Simulation summary

compound & system & functional & remark & result \\
\hline
Si substituting for Al at the Σ5 (210)[001] symmetric tilt grain boundary in CsCl-type RuAl & 2.51 solute atoms per nm² & r2SCAN + Landauer transport & this method missed its lab check on pure metals' clean boundaries; may not be converged & increase in resistance-area product over the clean boundary 0.26 fΩ m²; RA 2.07 fΩ m²; mean probability of electron backscattering at the interface 73.4 %; Landauer conductance per unit area 0.3551 ×10¹⁵ S/m² \\
Mn at the Σ5 (210)[001] symmetric tilt grain boundary of Ir (fcc) & substitutional at Ir site, 1.21 solute atoms/nm² & PBEsol + Landauer transport & the same calculation in r2SCAN missed its lab check on pure metals' clean boundaries; what a magnetic solute adds depends strongly on the functional; may not be converged & increase in resistance-area product over the clean boundary 0.041 fΩ m²; RA 0.489 fΩ m²; mean probability of electron backscattering at the interface 50.2 %; Landauer conductance per unit area 1.028 ×10¹⁵ S/m² \\
(011) twin boundary in C54 TiSi₂ decorated with B interstitials & 3.53 solute atoms per nm², with a the shortest axis and c the longest & PBEsol + Landauer transport & the same calculation in r2SCAN missed its lab check on pure metals' clean boundaries; may not be converged & increase in resistance-area product over the clean boundary 1.12 fΩ m²; RA 1.91 fΩ m²; mean probability of electron backscattering at the interface 53.8 %; Landauer conductance per unit area 0.2823 ×10¹⁵ S/m² \\
F at the Σ5 (210)[001] symmetric tilt grain boundary in fcc Cu & substituting for Cu, 7.0 solute atoms per nm² & PBEsol + Landauer transport & the same calculation in r2SCAN missed its lab check on pure metals' clean boundaries; the solute changed the boundary's structure & increase in resistance-area product over the clean boundary 1.2 fΩ m²; RA 1.34 fΩ m²; mean probability of electron backscattering at the interface 60.9 %; Landauer conductance per unit area 0.4545 ×10¹⁵ S/m² \\
(101) symmetric tilt grain boundary about the [010] axis in θ-CuAl₂, with Ag replacing Cu & 4.34 solute atoms/nm² & LAK + Landauer transport & the same calculation in r2SCAN missed its lab check on pure metals' clean boundaries; a lower structure of the clean boundary exists; the solute changed the boundary's structure; may not be converged & increase in resistance-area product over the clean boundary 0.183 fΩ m²; RA 0.860 fΩ m²; mean probability of electron backscattering at the interface 45.2 %; Landauer conductance per unit area 0.5249 ×10¹⁵ S/m² \\
Mn at the Σ5 (210)[001] symmetric tilt grain boundary of Rh (fcc) & substitutional at Rh site, 6.19 solute atoms/nm² & PBEsol + Landauer transport & the same calculation in r2SCAN missed its lab check on pure metals' clean boundaries; what a magnetic solute adds depends strongly on the functional; may not be converged & increase in resistance-area product over the clean boundary 0.212 fΩ m²; RA 0.529 fΩ m²; mean probability of electron backscattering at the interface 55.4 %; Landauer conductance per unit area 1.046 ×10¹⁵ S/m² \\
Sn at the Σ7 (21-30)[0001] symmetric tilt grain boundary in hcp Ru & substituting for Ru, 1.64 solute atoms per nm² & LAK + Landauer transport & the same calculation in r2SCAN missed its lab check on pure metals' clean boundaries; may not be converged & increase in resistance-area product over the clean boundary 0.183 fΩ m²; RA 0.762 fΩ m²; mean probability of electron backscattering at the interface 52.8 %; Landauer conductance per unit area 0.6935 ×10¹⁵ S/m² \\
carbon interstitial at the asymmetric Σ33 grain boundary (2̄ 1̄3 5)/(3̄ 3̄ 2) in body-centered cubic molybdenum, 33.6° misorientation & MLIP stability rank 32/76 (rank 1 most stable), solute coverage 0.72 atoms/nm² & LAK + Landauer transport & the same calculation in r2SCAN missed its lab check on pure metals' clean boundaries & increase in resistance-area product over the clean boundary 0.036 fΩ m²; RA 0.923 fΩ m²; mean electron reflectivity seen from the (2̄ 1̄3 5) grain 52.2 %; mean electron reflectivity seen from the (3̄ 3̄ 2) grain 51.7 %; Landauer conductance per unit area 0.5632 ×10¹⁵ S/m² \\
Sn substituting for Al at the Σ3 (112)[11̄0] symmetric tilt grain boundary in CsCl-type NiAl & 1.24 solute atoms/nm² & LAK + Landauer transport & the same calculation in r2SCAN missed its lab check on pure metals' clean boundaries; may not be converged & increase in resistance-area product over the clean boundary 0.020 fΩ m²; RA 0.326 fΩ m²; mean probability of electron backscattering at the interface 25.4 %; Landauer conductance per unit area 0.7797 ×10¹⁵ S/m² \\
Si substituting for Al at the Σ3 (112)[1-10] symmetric tilt grain boundary in L12 Al3Sc & 1.22 solute atoms/nm² & r2SCAN + Landauer transport & this method missed its lab check on pure metals' clean boundaries; may not be converged & increase in resistance-area product over the clean boundary -0.030 fΩ m²; RA 1.75 fΩ m²; mean probability of electron backscattering at the interface 49.5 %; Landauer conductance per unit area 0.2837 ×10¹⁵ S/m² \\
substitutional Mn on the Mo site at the (112)[11̄0] symmetric tilt grain boundary of C11b MoSi₂ & 4.89 solute atoms/nm² & LDA + Landauer transport & the same calculation in r2SCAN missed its lab check on pure metals' clean boundaries; the functionals differ widely on the added resistance; what a magnetic solute adds depends strongly on the functional; the functionals differ on the solute's moment; may not be converged; sensitive to the cell, as the crystal has few channels; its magnetic state is unsure & increase in resistance-area product over the clean boundary 13.2 fΩ m²; RA 26.9 fΩ m²; mean probability of electron backscattering at the interface 79.6 %; Landauer conductance per unit area 0.02960 ×10¹⁵ S/m² \\